Simulation summary

Formula & System & Method & Remark & Result \\
\hline
AlH$_3$(N(CH$_3$)$_3$) on the Al/Ni-terminated NiAl(110) surface & - & optB88-vdW//rev-vdW-DF2 & the same calculation in rev-vdW-DF2 missed its lab check on binding energies & ΔG$_{ads}$ (harmonic approximation, 200 °C, 10 Pa) -0.53 eV; ΔG$_{ads}$ (harmonic approximation, 300 °C, 10 Pa) -0.27 eV; ΔG$_{ads}$ (harmonic approximation, 400 °C, 10 Pa) -0.01 eV \\
formation of Ir* and C$_2$H$_4$* from Ir(C$_2$H$_4$)* on Ir(111) precovered with 9.7 × 10¹⁴ Zn atoms/cm² & 1.03 nm² of surface per periodic cell & rev-vdW-DF2 & this method missed its lab check on clean surfaces' barriers; the surface itself rearranges; only an estimate, as no saddle converged & activation energy (E$_a$) relative to the adsorbed reactant state 1.66 eV; E$_a$,rev (from separately adsorbed products) 0.70 eV \\